Calculated properties

HSE06 run on tetragonal LiPaAsN (No. 129) finished: calculated band gap E_g = 0.45 eV
r²SCAN run on tetragonal CaY2 (No. 139) finished: calculated band gap E_g = 0.00 eV